Computed values

r2SCAN+rVV10 run on beta-Cr2N (P-31m) finished: mean density of states in a window of roughly ±0.4 eV centred on E_F = 1.018 states/eV per atom
BEEF-vdW run on Ba3MnSb2O6 (P-3), K-on-Ba substitution (K_Ba) (9-fold site), site fraction 1/9 finished: mean density of states in a window of roughly ±0.4 eV centred on E_F = 0.211 states/eV per atom, spin polarisation in the vicinity of the Fermi level = 6.55 %, net spin magnetization integrated over the cell = 12.71 Bohr magnetons, highest spin moment of any atom = 4.322 Bohr magnetons
DFT-r2SCAN run on NbTi5Si6 (Immm), As-on-Si substitution (As_Si) (site 1 of 3), site fraction 1/12 finished: mean density of states in a window of roughly ±0.4 eV centred on E_F = 0.547 states/eV per atom
DFT (LDA) run on A15 V3Sn finished: mean density of states in a window of roughly ±0.4 eV centred on E_F = 1.408 states/eV per atom
AM05 run on CaZn11 (I41/amd), neutral Zn vacancy (V_Zn) (site 1 of 3), 24-site supercell finished: mean density of states in a window of roughly ±0.4 eV centred on E_F = 0.235 states/eV per atom
SOGGA run on Ca2Ga2Al5 (P4/mmm) finished: mean density of states in a window of roughly ±0.4 eV centred on E_F = 0.329 states/eV per atom
DFT-PBEsol run on CrPt2Pd (P4/mmm), Mn substituting for Cr, 1 in 8 finished: mean density of states in a window of roughly ±0.4 eV centred on E_F = 1.114 states/eV per atom, spin polarisation in the vicinity of the Fermi level = 54.64 %, highest spin moment of any atom = 3.778 Bohr magnetons
DFT-PBEsol run on Y3LuAs2SbBi (Pm) finished: mean density of states in a window of roughly ±0.4 eV centred on E_F = 0.196 states/eV per atom, enthalpy of mixing ΔH_mix from the P2/m end members Lu4As2SbBi and Y4As2SbBi = 1.114 meV/atom
vdW-DF-cx run on LaAg4Zn8 (C2/m) finished: mean density of states in a window of roughly ±0.4 eV centred on E_F = 0.456 states/eV per atom
r2SCAN+SOC run on LaPdSn (P31m), neutral Pd vacancy (V_Pd) (next to 3 La and 6 Sn), 27-site supercell finished: mean density of states in a window of roughly ±0.4 eV centred on E_F = 0.439 states/eV per atom
DFT-HSE06 run on MgPt2In (I4/mmm), neutral Mg vacancy (V_Mg), 32-site supercell finished: mean density of states in a window of roughly ±0.4 eV centred on E_F = 0.223 states/eV per atom
BEEF-vdW run on CuZn15 (P-6m2), Ga substituting for Zn (site 1 of 5), 1 in 45 (remark: doubtful) finished: mean density of states in a window of roughly ±0.4 eV centred on E_F = 0.200 states/eV per atom